DFT results

At the HSE06 hybrid DFT level, N on P's site in zinc-blende InP (F-43m) shows a single stable charge state of the dopant of 0.00 e. According to HSE06 hybrid DFT, a Si atom occupying a Ge lattice site in rhombohedral germanium monotelluride (remark: this method missed its lab check) has a single stable charge state of the dopant of 0.00 e. According to DD-RSH-CAM, Li at an interstitial site in α-silicon nitride (P31c) (remark: the carriers may be the host's own; a lower state may be missing; a further charge may be stable; this method missed its lab check) has a single stable charge state of the dopant of 1 e. At the HSE06 hybrid DFT level, a Se atom occupying a S lattice site in 3R-molybdenum disulphide (R3m) (Wyckoff 3a site, 3-fold coordinated by Mo, mean neighbour distance 2.40 Å) shows a single stable charge state of the dopant of 0.00 e. At the HSE06 hybrid DFT level, Al on Ga's site in wurtzite GaN (P63mc) shows a single stable charge state of the dopant of 0.00 e. At the r²SCAN with HSE06 band edges level, a Sn atom occupying a Si lattice site in FeSi-type ruthenium monosilicide (P2₁3) (remark: a further charge may be stable; this method missed its lab check) shows a single stable charge state of the dopant of 0.00 e. According to HSE06 hybrid DFT, O at an interstitial site in rhombohedral indium monoselenide (remark: a further charge may be stable; a lower state may be missing; this method missed its lab check) has a single stable charge state of the dopant of 0.00 e. According to r²SCAN+rVV10 with HSE06 band edges, W on Sb's site in rhombohedral Sb2Te3 (R-3m) (remark: a further charge may be stable; this method missed its lab check) has a single stable charge state of the dopant of 0.00 e. According to r²SCAN with HSE06 band edges, a Na atom occupying a Cu lattice site in cuprite (copper(I) oxide) has a single stable charge state of the dopant of 0.00 e. At the HSE06 hybrid DFT level, Pb on Si's site in 3C-SiC (F-43m) shows a single stable charge state of the dopant of 0.00 e. At the HSE06 hybrid DFT level, a Sn atom occupying a Ti lattice site in tetragonal PTO (P4mm) (remark: a further charge may be stable) shows a single stable charge state of the dopant of 0.00 e. At the DD-RSH-CAM level, a Sc atom occupying an Al lattice site in zinc-blende aluminum arsenide (F4̄3m) shows a single stable charge state of the dopant of 0.00 e. According to DD-RSH-CAM, Mg on Zn's site in zinc-blende ZnSe (F-43m) has a single stable charge state of the dopant of 0.00 e. According to HSE06 hybrid DFT, a Pb atom occupying a Sn lattice site in α-stannous oxide (P4/nmm) (remark: this method missed its lab check) has a single stable charge state of the dopant of 0.00 e. At the r²SCAN with HSE06 band edges level, Na at an interstitial site in B₄C (boron carbide) (Cm) (remark: a lower state may be missing; the carriers may be the host's own; a further charge may be stable) shows a single stable charge state of the dopant of 1 e. According to HSE06 hybrid DFT, a Sn atom occupying a Si lattice site in zinc-blende Ge₀.₅Si₀.₅ has a single stable charge state of the dopant of 0.00 e. According to HSE06 hybrid DFT, a Sc atom occupying an In lattice site in cubic indium(III) arsenide (F4̄3m) (remark: this method missed its lab check) has a single stable charge state of the dopant of 0.00 e. At the r²SCAN with HSE06 band edges level, a F atom occupying a N lattice site in Si₂CN₄ (silicon carbodiimide nitride) (Aea2) (at the 8b Wyckoff position with 1 C nearest neighbours, average distance 1.21 Å) (remark: a further charge may be stable) shows a single stable charge state of the dopant of 0.00 e. According to HSE06 hybrid DFT, a Ni atom occupying a Cd lattice site in wurtzite cadmium sulphide (P6₃mc) (remark: this method missed its lab check) has a single stable charge state of the dopant of 0.00 e. At the HSE06 hybrid DFT level, a La atom occupying an As lattice site in As₂Se₃ (arsenic selenide) (C2/m) (Wyckoff position 4i, 3-fold coordinated by Se, average bond length 2.47 Å) (remark: this method missed its lab check) shows a single stable charge state of the dopant of 0.00 e. At the HSE06 hybrid DFT level, an Y atom occupying an In lattice site in ordered In₀.₇₅Al₀.₂₅As (P4̄3m) (atomically ordered alloy) shows a single stable charge state of the dopant of 0.00 e. At the r²SCAN with HSE06 band edges level, interstitial Li in alpha-TeO2 (P41212) (remark: the carriers may be the host's own; a lower state may be missing; a further charge may be stable) shows a single stable charge state of the dopant of 1 e. According to r²SCAN with HSE06 band edges, Zr on Ti's site in anatase TiO2 (I41/amd) (remark: a further charge may be stable) has a single stable charge state of the dopant of 0.00 e. According to HSE06 hybrid DFT, a Gd atom occupying a Ga lattice site in ZnInGaO₄ (indium gallium zinc oxide) (R3m) (remark: a further charge may be stable) has a single stable charge state of the dopant of 0.00 e.